According to r2SCAN+rVV10, ThZrCl8 (C2) has a volumetric mass density of 3.75 g cm⁻³ and a cohesive energy per atom of 4.59 eV per atom.
According to PBE+U, CrMoO4 (Cmmm) has a volumetric mass density of 5.39 g cm⁻³.
At the r2SCAN level, TiVIr3Zn (P4/nmm) shows a volumetric mass density of 14.61 g cm⁻³, a formation energy with respect to competing phases of 41 meV/atom, a cohesive energy per atom of 6.06 eV per atom and a DOS at the Fermi level of 0.41 per eV per atom.
At the r2SCAN level, cubic ScTh3 (Pm-3m) shows a volumetric mass density of 10.04 g cm⁻³, a cohesive energy per atom of 5.40 eV per atom and a DOS at the Fermi level of 1.369 per eV per atom.
According to rev-vdW-DF2, ErHCl (R-3m) has a volumetric mass density of 6.40 g cm⁻³, a formation energy with respect to competing phases of -61 meV/atom and a DOS at the Fermi level of 0.17 per eV per atom.
At the PBEsol level, monoclinic CaGeO5Os (C2/c) shows a volumetric mass density of 6.48 g cm⁻³ and a DOS at the Fermi level of 0.14 per eV per atom.
According to r2SCAN+U, monoclinic H4MnO16P4Tl2 (C2/m) has a volumetric mass density of 3.92 g cm⁻³, a formation energy with respect to competing phases of 88 meV/atom and a DOS at the Fermi level of 0.15 per eV per atom.
At the r2SCAN level, tetragonal Cs3IrO5 (P4/mbm) shows a volumetric mass density of 5.33 g cm⁻³ and a cohesive energy per atom of 3.66 eV per atom.
According to r2SCAN+U, Zn2FeO3 (Cmc21) has a volumetric mass density of 5.38 g cm⁻³ and a formation energy with respect to competing phases of 30 meV/atom.
At the r2SCAN level, hexagonal Cu4Ge2Sc3 (P-62m) (non-spin-polarized) shows a volumetric mass density of 6.23 g cm⁻³, a cohesive energy per atom of 4.50 eV per atom and a DOS at the Fermi level of 0.478 per eV per atom.
According to r2SCAN, tetragonal B4Th (P4/mbm) has a volumetric mass density of 8.42 g cm⁻³, a formation energy with respect to competing phases of -137 meV/atom, a cohesive energy per atom of 6.79 eV per atom and a DOS at the Fermi level of 0.21 per eV per atom. In the lab, it shows a density of 8.45 g/cm³ (B4Th type, theoretical, from lattice) and a cohesive energy of 6.38 eV per atom (tetragonal, atomization energy from thermochemical data at 298 K).
According to r2SCAN, monoclinic F6LaLu (C2) has a volumetric mass density of 7.19 g cm⁻³, a formation energy with respect to competing phases of 46 meV/atom and a cohesive energy per atom of 6.10 eV per atom.
According to r2SCAN+U, triclinic Co3O6Ta (P1) has a volumetric mass density of 7.13 g cm⁻³.
According to r2SCAN+rVV10, tetragonal AlLiTe2 (I-42d) has a volumetric mass density of 4.03 g cm⁻³ and a formation energy with respect to competing phases of -56 meV/atom.
According to r2SCAN+rVV10, orthorhombic CoHO2 (Fdd2) has a volumetric mass density of 5.66 g cm⁻³ and a cohesive energy per atom of 4.54 eV per atom. In the lab, CoHO2 (R-3m) shows a density of 4.6 g/cm³.
According to r2SCAN+rVV10, trigonal HgLi2Sc2Te5 (P3m1) has a volumetric mass density of 5.71 g cm⁻³, a formation energy with respect to competing phases of 47 meV/atom and a cohesive energy per atom of 3.59 eV per atom.